Crystal & Symmetry & Case & Theory & Result \\
\hline
rhombohedral GaAl$_{4}$PAs$_{4}$ & #160 & under biaxial strain of -1% in the (0001) plane & PBE & strain along the (0001) plane normal 0.486 % \\
orthorhombic NbReS$_{2}$Te$_{2}$ & #31 & under biaxial strain of +2.4% in the (001) plane & r2SCAN+D3(BJ) & electronic density of states near the Fermi level (within about 0.4 eV) 0.389 states/eV per atom; total energy per atom referenced to zero strain 14.21 meV atom⁻¹; mean biaxial stress (tension positive) 3.948 GPa \\
SnSi2C3 & I-4m2 & - & SCAN & m$_{e}$* 0.29 m_0 \\
cubic CoNiAl$_{2}$ & #225 & - & optB88-vdW & single-crystal elastic constant C12 151.2 GPa; single-crystal elastic constant C44 120.4 GPa; highest spin magnetic moment among all atomic sites 0.448 Bohr magnetons; ν (Hill average) 0.339; longitudinal acoustic velocity (polycrystalline average) 6.351 km/s; polycrystalline shear wave velocity 3.137 km/s \\